Simulation summary

| Crystal | Symmetry | Case | Theory | κ$_L$ ∥ a (within one 100 nm grain) [W/m·K] | Lattice thermal conductivity along the b axis within a single 100 nm grain [W/m·K] | c-axis κ$_{ph}$ within one 100 nm crystallite [W/m·K] |
|---|---|---|---|---|---|---|
| triclinic NbS$_2$F$_2$ | P-1 | at T = 600 K | r2SCAN+rVV10 | 4.7 | 7.0 | 1.8 |
| hexagonal YGaO3 | P63cm | at 300 K | r2SCAN | 5.0 | 5.0 | 7.2 |